Calculated properties

[RPBE on rescaled PBEsol geometries] Co [#194], unsupported 0.79-nm-thick nanosheet with (0001) faces, made, slab of 4 atomic layers, ordered H adlayer (9.6 atoms/nm²) on the top surface (remark: not checked against measurements): [E(slab + n H) − E(slab) − (n/2) E(H₂)]/n without ZPE = -0.33 eV
[HSE06 on r²SCAN geometries] amorphous Ga-Zn mixed oxide with a molar Ga-to-Zn ratio of 1:1, Zn atom (bonded to 4 O at 1.91 to 2.22 Å), defect-free, melt-quenched sample 8 (remark: such values missed their lab check; a learned potential made the glass): electric quadrupole interaction constant C_Q(⁶⁷Zn) = 26.4 MHz
[r²SCAN+rVV10//rev-vdW-DF2] CH₃OH(a) → CH₃(a) + OH(a) on Ru(0001) precovered with 2.0 × 10¹⁴ CH₂CHCHCH₂/cm², simulation cell of 1.02 nm² in the surface plane (remark: the same calculation in rev-vdW-DF2 missed its lab check on clean surfaces' barriers; a structure isn't fully relaxed; a lower path, on which other bonds change too, may exist): activation barrier relative to the adsorbed reactant = 1.21 eV, E_a of the reverse step, with the products adsorbed apart as the reference = 2.22 eV, apparent activation energy relative to the gas-phase reactant = 0.51 eV
[r²SCAN+rVV10] hydroxylated m-HfO₂(1̄11) surface with terminal OH, bridging OH and H₂O coverages of 2.3, 2.3 and 2.3 nm⁻², Hf atom (bonded to 4 N, and to O of the surface) of intact adsorbed Hf(NEtMe)4, coverage = 0.76/nm2 (remark: at best metastable, as a reacted form is lower; a bond of the surface opens): Hf-N bond length (min) = 2.04 Å, largest bond length d(Hf–N) = 2.27 Å, Hf(adsorbate)-O(surface) bond distance = 2.37 Å, height relative to the topmost heavy atom of the surface before adsorption = 1.6 Å